Calculated properties

## CdBr2, sheet
HSE06 results
ionisation energy: 8.02 eV

## PbO (lead(II) oxide), 2D sheet
PBEsol results
ionisation energy: 4.69 eV

## S2 Se4 Sn3, 2D sheet, both in-plane lattice constants changed by +1.6%
optB88-vdW results
remark: doubtful
ionisation energy: 6.35 eV

## MoSe2 (molybdenum diselenide), 2D sheet
PBEsol results
ionisation energy: 5.37 eV

## MgI2 (magnesium iodide), 2D sheet, -1.6% in-plane uniaxial strain perpendicular to the shortest lattice vector
vdW-DF-cx results
ionisation energy: 6.15 eV

## Cl4 Hg1 Zn1, 2D sheet, +0.75% in-plane uniaxial strain perpendicular to the shortest lattice vector
PBE results
ionisation energy: 7.49 eV

## Ge1 S1 Sb2 Te3, 2D sheet, +1.5% in-plane uniaxial strain perpendicular to the shortest lattice vector
HSE03 results
remark: doubtful
ionisation energy: 5.20 eV

## Cd1 S6 Sb2 Sn1, 2D sheet
PBE results
ionisation energy: 5.63 eV

## Bi1 Ga2 Sb1 Te6, 2D sheet, both in-plane lattice constants changed by +6%
LDA results
remark: doubtful
ionisation energy: 5.27 eV

## W2S3Se, sheet
LDA results
remark: doubtful
ionisation energy: 5.98 eV

## SnS2 (tin disulfide), 2D sheet, both in-plane lattice constants changed by +3%
HSE06@PBE results
ionisation energy: 7.55 eV

## Sb2Se3 (antimony triselenide), 2D sheet, fixed Sb2S3 cell
LDA results
ionisation energy: 5.10 eV

## S1 Se1 Zr1, 2D sheet, both in-plane lattice constants changed by +0.5%
PBEsol results
remark: doubtful
ionisation energy: 5.86 eV

## Bi3 S6 Sb1, 2D sheet
rSCAN results
remark: doubtful
ionisation energy: 6.41 eV

## As (arsenic), 2D sheet
LDA results
remark: doubtful: it relaxed to a cell whose proportions differ from the given one's by over 8%
ionisation energy: 3.84 eV

## F8 Sn1 Ti1, 2D sheet
PBE results
ionisation energy: 10.71 eV

## Mo1 S1 Se1, 2D sheet, +0.5% in-plane uniaxial strain perpendicular to the shortest lattice vector
PBE results
remark: doubtful
ionisation energy: 5.95 eV

## Hf4 S3 Se1 Te4, 2D sheet, both in-plane lattice constants changed by +2%
r2SCAN results
remark: doubtful
ionisation energy: 4.79 eV

## As1 Cl1 Mg1 Zn1, 2D sheet
PBEsol+D3(BJ) results
remark: doubtful
ionisation energy: 5.06 eV

## MoS2 (molybdenum disulphide), 2D sheet, both in-plane lattice constants changed by +2.4%
LDA results
ionisation energy: 5.85 eV

## In2 S1 Se1, 2D sheet
rSCAN results
remark: doubtful
ionisation energy: 6.55 eV

## Mo1 Se1 Te1, 2D sheet
r2SCAN results
remark: doubtful
ionisation energy: 4.83 eV

## SnI2, sheet, on the lattice of PbI2
PBEsol results
ionisation energy: 5.92 eV

## Mo1 S8 W3, 2D sheet
PBE results
ionisation energy: 5.65 eV

## Ge1 Sb2 Se2 Te2, 2D sheet
r²SCAN+SOC results
remark: doubtful
ionisation energy: 5.99 eV

## WS2 (tungsten disulfide), 2D sheet
PBE results
ionisation energy: 5.69 eV

## Mo3 S1 Se5, 2D sheet, both in-plane lattice constants changed by -0.75%
r²SCAN+rVV10 results
remark: doubtful
ionisation energy: 5.72 eV

## Mo3 S4 Te2, 2D sheet, uniaxial ε = -1.6% along the shortest lattice translation
PBEsol results
remark: doubtful
ionisation energy: 4.86 eV

## Cl6 Ni1 Ru1, 2D sheet
PBE results
ionisation energy: 6.26 eV

## In1 Sb1 Se3, 2D sheet
PBEsol results
remark: doubtful
ionisation energy: 5.31 eV

## Br3 Cl1 Cr2 I2, 2D sheet, both in-plane lattice constants changed by +1%
r2SCAN results
remark: doubtful
ionisation energy: 6.79 eV

## Cd1 H2 O2, 2D sheet
r2SCAN results
ionisation energy: 4.67 eV